Compound	Space group	Case	Method	Remark	Formation energy [eV per atom]
NaIBr2	R-3m	-	HSE06	-	-0.95
SrCuMnGe2	F222	F222 order	PBEsol	not the ground state	-0.32
InGa6P7	R3m	-	MACE-MPA-0 (machine-learned potential)	-	-0.39
SrCaPt6Ga4	P6/mmm	-	PBEsol+SOC	doubtful: it includes the strain energy of another functional's geometry	-0.83
B4Al3NAs6	R3m	-	r²SCAN	-	0.09
ZnAl4As4Se	R3m	-	r²SCAN	-	-0.67
YZnGa2	P4/nmm	-	PET-OMAD-S (machine-learned potential)	-	-0.40
Mo5V3	Cmmm	-	PBEsol	-	-0.12
GeSi5N8	F-43m	-	SevenNet-0+D3(BJ) (machine-learned potential)	-	-1.00
Ba2SrS3	P-3m1	-	PBEsol+D3(BJ)	-	-2.51
2H-VS2	P63/mmc	-	RPA@PBEsol	doubtful: it includes the strain energy of another functional's geometry	-1.02
Zn3GeO	Pm-3m	-	HSE06	-	-0.11